Computed values

When a phosphorus atom occupying an oxygen lattice site in alpha-gallium oxide (net charge +5, off-centre P in the optimised geometry, akin to an interstitial with an adjacent vacancy) is calculated with HSE, the distance r(P–O) to the 2 nearest O atoms adjacent to P or to its site before relaxation is 1.53 Å, the P–O stretching force constant for the 2 nearest O atoms among the neighbors of P and of its initial site is 37.1 eV/Å², the distance r(P–Ga) to the 2 nearest Ga atoms adjacent to P or to its site before relaxation is 2.98 Å, the P–Ga stretching force constant for the 2 nearest Ga atoms among the neighbors of P and of its initial site is 2.7 eV/Å², the P···Ga contact distance for the 3rd to 4th closest of the Ga atoms adjacent to P or to its site before relaxation is 3.06 Å and the stretching constant k(P–Ga) for the 3rd–4th nearest Ga among atoms neighboring P or its starting site is 1.7 eV/Å².
We ran GGA-PBEsol on P on Be's site in wurtzite BeO (space group P63mc) (charge +1) (remark: from a small supercell, whose images affect the defect strongly) and found that its distance between P and its nearest O neighbour is 1.69 Å, its interatomic distance r(P–O) to the 2nd through 3rd closest O atoms is 1.69 Å and its d(P–O) for the 4th nearest O atom is 2.23 Å.